AgPd5Se8 (F-43m), (110) surface
functional: r2SCAN
γ<sub>surf</sub>: 0.6 J/m2

Cr<sub>3</sub>MnAl<sub>2</sub> (P4mm)
functional: r2SCAN
enthalpy of formation: -0.1 eV atom⁻¹

TaPt (P4/mmm), (211)-oriented surface
functional: r2SCAN
vacuum work function: 4.4 eV

Sr<sub>5</sub>Mn<sub>5</sub>O<sub>13</sub> (P4/m), (110)-oriented surface
functional: the study of adsorption in HSE06+D4 (starting from r2SCAN's structures)
energy of adsorption of hydrogen from D4-corrected HSE06: -1.17 eV

Y<sub>2</sub>ScS<sub>3</sub> (P-3m1)
functional: r2SCAN
theoretical density: 4.42 g/cm3
E<sub>compound</sub> − E<sub>competing</sub> phases: 17 meV per atom
energy of cohesion: 5.72 eV atom⁻¹
DOS at the Fermi level: 0.48 per eV per atom

Zr<sub>2</sub>RuGa<sub>3</sub> (P6<sub>3</sub>/mmc), (10-10)-oriented surface
functional: r2SCAN+rVV10
γ<sub>surf</sub>: 1.8 J/m2

CaHf<sub>4</sub>N<sub>5</sub> (I4/m), neutral vacant N site (VN)
functional: r2SCAN
change in total cell magnetization due to one vacancy: 0.00 Bohr magnetons

ScGaO<sub>3</sub> (P6<sub>3</sub>cm), Tc substitutional on Sc (TcSc)
functional: r2SCAN, against HSE06's band edges
donor ionisation energy (E<sub>C</sub> − E<sub>D</sub>): 0.96 eV
acceptor transition level relative to the valence band maximum: 4.85 eV
distance of the deepest charge transition level from the closer band edge: 1.66 eV

Zr<sub>6</sub>CuBi<sub>2</sub> (P-62m)
functional: r2SCAN
shear modulus G: 60 GPa
modulus of elasticity: 153 GPa

Ruddlesden-Popper Sr2ZrO4 (I4/mmm)
functional: an optimally tuned hybrid (PBE-based)
tuned short-range Fock exchange fraction α: 25.4 %
mean-square spread of the Wannier orbital chosen for optimal tuning: 1.49 Å²

GdAg<sub>3</sub> (Pmmn)
functional: r2SCAN
theoretical density: 9.74 g/cm3
E<sub>compound</sub> − E<sub>competing</sub> phases: 6 meV per atom
energy of cohesion: 3.36 eV atom⁻¹
DOS at the Fermi level: 0.42 per eV per atom

La<sub>4</sub>Au (I4/m)
functional: r2SCAN
theoretical density: 7.35 g/cm3
E<sub>compound</sub> − E<sub>competing</sub> phases: 29 meV per atom
energy of cohesion: 4.17 eV atom⁻¹
DOS at the Fermi level: 1.09 per eV per atom

RbGdO<sub>2</sub> (R-3m)
functional: HSE06
computed band-gap energy: 5.0 eV

NdPt<sub>2</sub>AlSi (P4/nmm)
functional: r2SCAN
shear modulus G: 41 GPa
modulus of elasticity: 112 GPa

HoRh<sub>2</sub>Si<sub>2</sub> (I4/mmm), (001)-oriented surface
functional: r2SCAN
hydrogen adsorption energy calculated with the r²SCAN functional: -0.33 eV
E<sub>ads</sub> of CO (r2SCAN): -2.158 eV
E<sub>ads</sub>(H) − E<sub>ads</sub>(CO) (r²SCAN): 1.83 eV

GdHgCd2 (Cmcm)
functional: r2SCAN
largest atomic magnetic moment: 7.19 Bohr magnetons
J<sub>s</sub>: 0.00 T
magnitude of the spin polarisation of the Fermi-level density of states: 0.00 %
energy of the lowest non-ferromagnetic order relative to the ferromagnetic state: -17 meV per magnetic atom

glaserite-type K<sub>3</sub>ScV<sub>2</sub>O<sub>8</sub>
functional: r2SCAN
net spin moment: 0.0 μ_B/atom

GaPb<sub>2</sub>Sb (I-42d)
functional: PBEsol
volume per atom: 35 Å^3/atom

Mg<sub>7</sub>ZnSc<sub>16</sub>O<sub>32</sub> (P-43m)
functional: r2SCAN0
volume per atom: 12 Å^3/atom

AgSn2P (R-3m)
functional: r2SCAN
incompressibility: 67 GPa

Cu5Sn2S7 (C2), (421) surface
functional: r2SCAN
remark: on the first side of (421), with the saddle 0.76 eV below the gas
activation barrier E<sub>a</sub> for dissociative adsorption of H<sub>2</sub>O(g) calculated with the r2SCAN functional: 0.00 eV

Ni<sub>2</sub>SnP (Pnma), (301)-oriented surface, NSP calculation
functional: r2SCAN
vacuum work function: 4.7 eV

calcite lutetium borate (R-3c), carriers: holes
functional: HSE06 with spin-orbit coupling where it matters, at 300 K
HSE06 hole DOS mass: 3.93 m_e

TlTb5Te4 (I4/m)
functional: r2SCAN
remark: 4f moments left out
net spin moment: 0.0 μ_B/atom